At the r2SCAN+rVV10 level, Cl on S's site beside Cl on S's site in the same plane in free-standing monolayer 2H-MoS2 (remark: not checked against measurements) shows a formation energy of the neutral defect, referenced to Cl2 gas and α-S of 1.66 eV.
At the HSE06 level, Ni on Pt's site beside a vacancy of Se in free-standing monolayer 1T-PtSe2 (remark: depends on the cell's size; a hybrid suits the metal reservoir poorly; not checked against measurements) shows a formation energy when neutral (from fcc Ni, fcc Pt and solid Se) of 2.40 eV.